First-principles data

- one Li atom on free-standing graphene with a V_1 defect (single C vacancy): HSE06+rVV10 on r2SCAN+rVV10 geometries (remark: not checked against measurements) permeation barrier across the sheet, referenced to the landing site 2.92 eV
- one Cs adatom on unsupported graphene with a hexagonal hexavacancy, one whole carbon ring taken out: HSE06+rVV10 on r2SCAN+rVV10 geometries (remark: not checked against measurements; leaving the opening costs more) permeation barrier across the sheet, referenced to the landing site 0.44 eV